HSE06 predicts that a Mg<sub>B</sub> center in hexagonal BN (at the measured lattice, charge 0, spin 1/2, about C1 symmetry, nucleus: N with 2 B at 1.42 to 1.43 Å and 1 Mg at 1.99 Å, with the most spin) has an integrated p spin density inside the atomic PAW sphere of 0.434 electrons.
HSE06 predicts that N<sub>O</sub>-V<sub>Al</sub> in θ-Al<sub>2</sub>O<sub>3</sub> (C2/m, #12) (charge 0, spin 1, on the Al site with 4 O at a mean 1.77 Å and the O site with 3 Al at a mean 1.83 Å, about Cs symmetry, nucleus: O with 4 Al at 1.84 to 1.99 Å, 2.55 Å from the atom with the most spin, mean of 2 alike) has an integrated p spin density inside the atomic PAW sphere of 0.015 electrons.
HSE06 predicts that C on O's site next to Mg on Hf's site in HfZrO4 (Pc) (polar orthorhombic phase, Hf and Zr in alternate (001) planes, charge -1, spin 1/2, on the O site with 2 Hf and 1 Zr at a mean 2.11 Å, about C1 symmetry, nucleus: O with 2 Zr at 2.10 to 2.21 Å, 1 Mg at 2.17 Å and 1 Hf at 2.18 Å, 2.75 Å from the atom with the most spin) has an integrated p spin density inside the atomic PAW sphere of 0.027 electrons.
HSE06 predicts that a Pd<sub>Si</sub> center in beta-N<sub>4</sub>Si<sub>3</sub> (P6<sub>3</sub>/m, #176) (charge -3, spin 1/2, about C1 symmetry, nucleus: N with 2 Si at 1.65 Å and 1 Pd at 2.13 Å, 2.13 Å from the atom with the most spin) has an integrated p spin density inside the atomic PAW sphere of 0.094 electrons.
HSE06 gives Nb<sub>Zr</sub>-O<sub>i</sub> in monoclinic O<sub>2</sub>Zr (P2<sub>1</sub>/c, #14) (charge 0, spin 1/2, about C1 symmetry, nucleus: O with 1 O at 2.03 Å and 3 Zr at 2.10 to 2.21 Å, 2.03 Å from the atom with the most spin) (remark: this charge is never the stable one) an integrated p spin density inside the atomic PAW sphere of 0.350 electrons.
HSE06 gives Sc<sub>Al</sub>-H<sub>i</sub> in wurtzite AlN (charge 0, spin 1/2, about Cs symmetry, nucleus: N with 3 Al at 1.87 to 1.88 Å, 1 Sc at 2.11 Å and 1 H at 2.15 Å, 2.15 Å from the atom with the most spin) (remark: this charge is never the stable one) an integrated p spin density inside the atomic PAW sphere of 0.046 electrons.
HSE06 gives N on O's site next to Ti on Hf's site in HfO2 (Pca21) (charge 0, spin 1/2, on the O site with 3 Hf at a mean 2.10 Å, about C1 symmetry, nucleus: N with 1 Ti at 1.94 Å and 2 Hf at 2.26 Å, part of the defect and with the most spin) (remark: this charge is never the stable one; the electron may be partly the host's own) an integrated p spin density inside the atomic PAW sphere of 0.535 electrons.
HSE06 predicts that B<sub>Ga</sub>-P<sub>N</sub> in hexagonal GaN (charge +1, spin 1/2, about Cs symmetry, nucleus: N with 1 B at 1.58 Å and 3 Ga at 2.00 to 2.09 Å, 2.87 Å from the atom with the most spin) (remark: this charge is never the stable one) has an integrated p spin density inside the atomic PAW sphere of 0.070 electrons.
HSE06 gives a Ni<sub>Si</sub> center in N<sub>2</sub>OSi<sub>2</sub> (Cmc2<sub>1</sub>, #36) (charge +1, spin 5/2, about C1 symmetry, nucleus: N with 2 Si at 1.75 Å and 1 Ni at 1.85 Å, 1.85 Å from the atom with the most spin) an integrated p spin density inside the atomic PAW sphere of 0.503 electrons.
HSE06 predicts that Fe on Ga's site next to Li on Ga's site in β-Ga2O3 (C2/m) (charge 0, spin 5/2, on the Ga site with 4 O at a mean 1.84 Å and the Ga site with 6 O at a mean 2.00 Å, about C1 symmetry, nucleus: O with 2 Ga at 1.85 to 1.97 Å and 1 Fe at 1.93 Å, 1.93 Å from the atom with the most spin) has an integrated p spin density inside the atomic PAW sphere of 0.055 electrons.